Formula	Symmetry	System	Theory	Remark	Result
HfSi3O8	C2	N substituting for O (site 1 of 4), 1 in 16	DFT (PBEsol)	-	total magnetization of the cell 1 μ_B; largest atomic spin magnetic moment 0.496 μ_B
Ni2SiO4 spinel	-	Sn-on-Si substitution (Sn(Si)), substituted fraction x = 1/4	DFT-LDA	-	total magnetization of the cell 16 μ_B; largest atomic spin magnetic moment 1.530 μ_B
PbSn3O4	-	Sb-on-Pb substitution (Sb(Pb)) in a sheet, substituted fraction x = 1/4	revPBE+D3	doubtful: the moment doesn't fit the electron count, so bands are partly filled on this k-mesh	total magnetization of the cell 0.500 μ_B; largest atomic spin magnetic moment 0.056 μ_B
AlGaZnO4	Imma	Au-on-Zn substitution (Au(Zn)), substituted fraction x = 1/4	r2SCAN+rVV10	-	total magnetization of the cell 1 μ_B; largest atomic spin magnetic moment 0.406 μ_B
HInO2	Pmn21	neutral vacancy on the H sublattice (V(H)), 32 atoms per supercell	DFT (PBE)	-	total magnetization of the cell 1 μ_B; largest atomic spin magnetic moment 0.492 μ_B
beta-Sn3N4	P63/m	C substituting for N (site 2 of 2), 1 in 16	DFT (PBE)	-	total magnetization of the cell 1 μ_B; largest atomic spin magnetic moment 0.498 μ_B
SnSi2CGe2	P3m1	Al substituting for Sn (4-fold site), 1 in 6	DFT (PBEsol)	doubtful	total magnetization of the cell 0.375 μ_B; largest atomic spin magnetic moment 0.043 μ_B
ordered GaTe0.75S0.25	P3m1	P-on-S substitution (P(S)), substituted fraction x = 1/4	PBE+D4	doubtful	total magnetization of the cell 0.359 μ_B; largest atomic spin magnetic moment 0.080 μ_B
ordered In0.8Al0.2As0.8Sb0.2	Cm	neutral interstitial Sb (Sb(i)), 30 atoms per supercell	DFT (PBEsol)	doubtful	total magnetization of the cell 0.072 μ_B; largest atomic spin magnetic moment 0.009 μ_B
InGaAlN3	Imm2	neutral In vacancy, 30-atom cell	DFT (r2SCAN)	-	total magnetization of the cell 3 μ_B; largest atomic spin magnetic moment 0.511 μ_B
ordered Ge1.5Si1.5N4	P-6	C-on-N substitution (C(N)) (next to 3 Si), substituted fraction x = 1/16	DFT (PBEsol)	doubtful	total magnetization of the cell 0.999 μ_B
ordered Ta0.5Nb0.5VO5	Pm	neutral vacancy on the O sublattice (v(O)) (site 8 of 8), 28 atoms per supercell	DFT (PBE)	doubtful	total magnetization of the cell 2 μ_B
ordered InGa0.5Al0.5O3	R3	Hg-on-Al substitution (Hg(Al)), substituted fraction x = 1/4	DFT (PBE)	-	total magnetization of the cell 1 μ_B; largest atomic spin magnetic moment 0.121 μ_B
MnPS3	C2/m	neutral H interstitial, 30-atom cell	hybrid DFT (HSE06)	doubtful	total magnetization of the cell 0.500 μ_B; largest atomic spin magnetic moment 4.258 μ_B
t-BaSnF4	-	neutral vacancy on the F sublattice (V(F)) (next to 1 Sn), 24 atoms per supercell	r2SCAN+D3(BJ)	doubtful: the run may have ended in a false, metastable or unconverged electronic or spin state	total magnetization of the cell 0.333 μ_B; largest atomic spin magnetic moment 0.083 μ_B
InS	-	P-on-S substitution (P(S)) in a sheet, P doping level: 5.56%	DFT (PBEsol)	-	total magnetization of the cell 1 μ_B; largest atomic spin magnetic moment 0.179 μ_B